r²SCAN+rVV10 and r²SCAN predicts that SrIn2P2 (space group P6_3/mmc) has a wavenumber of the most intense Raman band of 166 cm⁻¹, an area fraction of the most intense Raman line in per cent of 61, a Raman efficiency of the strongest peak of 2400 ×10⁻⁹ per cm per sr, a Raman efficiency (total) of 4000 ×10⁻⁹ per cm per sr and an average electronic dielectric constant of 9.95.
r2SCAN gives CaAs2O6 (space group P-31m) a wavenumber of the most intense Raman band of 746 cm⁻¹, an area fraction of the most intense Raman line in per cent of 81, a Raman efficiency of the strongest peak of 230 ×10⁻⁹ per cm per sr, a Raman efficiency (total) of 280 ×10⁻⁹ per cm per sr and an average electronic dielectric constant of 3.35.
r2SCAN predicts that Ca5(BO3)3F (space group Cm) has a wavenumber of the most intense Raman band of 943 cm⁻¹, an area fraction of the most intense Raman line in per cent of 13, a Raman efficiency of the strongest peak of 9.0 ×10⁻⁹ per cm per sr, a Raman efficiency (total) of 67 ×10⁻⁹ per cm per sr and an average electronic dielectric constant of 2.79.
r2SCAN gives shortite Na2Ca2(CO3)3 a wavenumber of the most intense Raman band of 1102 cm⁻¹, an area fraction of the most intense Raman line in per cent of 20, a Raman efficiency of the strongest peak of 17 ×10⁻⁹ per cm per sr, a Raman efficiency (total) of 88 ×10⁻⁹ per cm per sr and an average electronic dielectric constant of 2.46.